Simulation summary

[vdW-DF2] BaSrTa2O6 (P4/mmm), +1.2% shear strain between [001] and [110]: D(E) averaged from about 0.2 eV below to about 0.2 eV above E_F = 0.282 states/eV per atom, total energy per atom referenced to zero strain = 0.388 meV atom⁻¹, shear stress τ = 0.726 GPa
[r2SCAN meta-GGA] monoclinic Al2C3 (C2/m): D(E) averaged from about 0.2 eV below to about 0.2 eV above E_F = 0.203 states/eV per atom
[r2SCAN+SOC] V5In (Cmmm), on the lattice of V5Al: D(E) averaged from about 0.2 eV below to about 0.2 eV above E_F = 0.744 states/eV per atom
[DFT (PBEsol)] tetragonal AlLa3O (P4/mmm): D(E) averaged from about 0.2 eV below to about 0.2 eV above E_F = 0.945 states/eV per atom, Hill-averaged shear modulus G_H = 22.03 GPa, Hill Young's modulus E_H = 59.31 GPa, C11 = 88.69 GPa, C12 = 39.38 GPa, C13 = 62.55 GPa
[LDA (VWN)] rhombohedral V2TiC2 (R-3m): D(E) averaged from about 0.2 eV below to about 0.2 eV above E_F = 0.378 states/eV per atom
[rev-vdW-DF2] Ti3Mo3Au2 (R32): D(E) averaged from about 0.2 eV below to about 0.2 eV above E_F = 1.025 states/eV per atom
[DFT (PBEsol)] Mg2GaSn (I4/mmm): D(E) averaged from about 0.2 eV below to about 0.2 eV above E_F = 0.434 states/eV per atom, ⟨v_F⟩ = 11.51 10⁵ m/s, Hill-averaged shear modulus G_H = 14.25 GPa, Hill Young's modulus E_H = 38.96 GPa, C11 = 59.48 GPa, C12 = 41.55 GPa
[HSE06 hybrid DFT] tetragonal Y4AsS3 (I4/mmm), same cell size and shape as Y4SbS3: D(E) averaged from about 0.2 eV below to about 0.2 eV above E_F = 0.362 states/eV per atom
[DFT (PBEsol)] In4NAs3 (P3m1), at 1.5 GPa: D(E) averaged from about 0.2 eV below to about 0.2 eV above E_F = 0.100 states/eV per atom
[DFT-LDA] tetragonal GaZnTaHf (I-4m2): D(E) averaged from about 0.2 eV below to about 0.2 eV above E_F = 0.541 states/eV per atom, ⟨v_F⟩ = 4.840 10⁵ m/s
[MS-B86bl] CrB-type YGe, uniaxially strained by -1.2% along [100]: D(E) averaged from about 0.2 eV below to about 0.2 eV above E_F = 0.495 states/eV per atom, ⟨v_F⟩ = 4.695 10⁵ m/s, total energy per atom referenced to zero strain = 1.216 meV atom⁻¹, stress along the uniaxial loading direction (positive for tension) = -1.322 GPa
[r2SCAN+SOC] tetragonal WTi2 (I4/mmm): D(E) averaged from about 0.2 eV below to about 0.2 eV above E_F = 1.584 states/eV per atom, ⟨v_F⟩ = 2.663 10⁵ m/s